Computed values

According to MS2, a neutral Ge monovacancy in KAgGeF₆ (F-43m) (relative to the pure elements, supercell of 36 atoms) (remark: doubtful: it includes the strain energy of another functional's geometry) has a formation energy of 8.94 eV.
According to DFT (LDA), a neutral Cs monovacancy in CsO₂ (caesium superoxide) (I4/mmm) (biaxially strained by -2% in the (001) plane, supercell of 24 atoms, cesium-rich) (remark: doubtful: it includes the strain energy of another functional's geometry) has a formation energy of 3.90 eV.